As4 Ir1 Ru3 Sc2 [C222] by r²SCAN (remark: doubtful: the cell and its end members may not have kept one structure) -> mixing enthalpy with respect to I4/mmm ScRu₂As₂ and I4/mmm ScIr₂As₂ -15.07 meV/atom